Within PBE, orthorhombic La₁₁Mn₄In₅Ga₄ (Cmmm) is found to have a formation energy of -0.3 eV per atom.
cubic WS₃ (Pm3̄m) was studied in SevenNet-l3i5 (machine-learned potential) (remark: doubtful: it includes the strain energy of another functional's geometry), where its formation energy equals 0.2 eV per atom.
monoclinic Y₆ScAlN₈ (P2/m) (+1.5% uniaxial strain along [100]) was studied in rSCAN, where its theoretical band gap equals 0.6 eV.
Within PBE, CsRbCd2F6 (Fm-3m) (+2% uniaxial strain along [111]) is found to have a lattice constant a of 9.086 Å, a density of 4.937 g/cm³, a mean distance to the nearest neighbour of 2.454 Å, a shortest distance from F to its first shell of neighbours of 2.271 Å, a longest distance from F to its first shell of neighbours of 2.272 Å and a mean transverse strain of -0.680 %.